DFT results

At the DFT-PBEsol level, FePt2Ni3 (P4/mmm) (+2% biaxial strain in the (001) plane) shows a strain perpendicular to the (001) plane of -2.959 %.

At the PBE+D3(BJ) level, hexagonal lutetium monosulfide (P6_3/mmc) shows a near-Fermi-level density of states (DOS, window half-width ≈ 0.2 eV) of 0.579 states/eV per atom, an average Fermi velocity of 4.648 10⁵ m/s and a relative energy (rocksalt phase = 0) of 102.5 meV per atom.

At the vdW-DF level, trigonal InGaP2 (P3m1) (+4.5% biaxial strain in the (0001) plane, other dimensions held) shows an energy relative to the unstrained structure of 38.96 meV per atom and an average in-plane normal stress (+ tensile, − compressive) of 4.906 GPa.

According to rev-vdW-DF2, monoclinic iron(II) chloride (C2/m) (-1.5% biaxial strain in the (001) plane) (remark: not the ground state) has a maximum distance from Cl to its first-shell neighbors of 2.444 Å and a strain perpendicular to the (001) plane of 1.023 %.

According to PET-OMAD-S (machine-learned potential), CuAu-ordered Ga2PAs has a G_VRH of 40.70 GPa, a Young's modulus (Voigt–Reuss–Hill average) of 102.7 GPa, a c11 of 134.9 GPa, a c12 of 27.62 GPa, a c13 of 53.24 GPa and a c33 of 106.4 GPa.

At the DFT-PBE level, HfNbC2 (Imma) shows a near-Fermi-level density of states (DOS, window half-width ≈ 0.4 eV) of 0.305 states/eV per atom and an energy relative to the P4/mmm ordering of -8.699 meV per atom.

According to WC, monoclinic Si2COS (Cc) (-0.8% uniaxial strain along [010]) has a calculated smallest valence-to-conduction band gap at the same k-point of 2.733 eV.

According to DFT-PBE, hexagonal TaAl (P-6m2) has a crystal density of 9.986 g/cm3, a ⟨d_NN⟩ of 2.869 Å, a unit cell dimension a of 2.937 Å, a c lattice constant of 4.628 Å and a mean Ta-site bond distance (CN = 12) of 2.903 Å.

According to HSE06@PBE, monoclinic GaAlN2 (Cm) (+2% biaxial strain in the (010) plane, other dimensions held) has a calculated VBM–CBM gap of 3.69 eV.

At the DFT-HSE06 level, rhombohedral Cd3ZnSeTe3 (R3m) (at 1 GPa) shows a calculated smallest valence-to-conduction band gap at the same k-point of 1.274 eV.

According to DFT-r2SCAN, cubic Zr4C3N (Pm-3m) has a mean atomic volume of 12.8 Å^3/atom.

According to BLYP, monoclinic Ru2Co2NiSi10 (Cm) has a calculated VBM–CBM gap of 0.00 eV.